DFT results

When the Ge$_{Al}$–Zn$_{Al}$ complex in w-AlN (charge -1, spin 1/2, about C1 symmetry, nucleus: Al with 4 N at 1.89 to 1.90 Å, 5.22 Å from the atom with the most spin) is calculated with r²SCAN on HSE06 geometries (remark: this charge is never the stable one), the e²qQ/h of ²⁷Al is 1.97 MHz and the atomic spin population (Voronoi partitioning) is 0.004 electrons.
When the C$_{Al}$–Ga$_{Al}$ complex in sapphire (Al$_2$O$_3$) (charge +2, spin 1/2, about C1 symmetry, nucleus: Al with 6 O at 1.86 to 2.02 Å, 2.02 Å from the atom with the most spin) is calculated with HSE06, the e²qQ/h of ²⁷Al is 4.55 MHz, the asymmetry parameter η is 0.39, the atomic spin population (Voronoi partitioning) is -0.005 electrons, the s-orbital spin population in the atom's PAW sphere is -0.001 electrons, the spin-up minus spin-down p occupation in the atom's PAW sphere is -0.003 electrons and the d contribution to the site's PAW-sphere spin magnetisation is -0.001 electrons.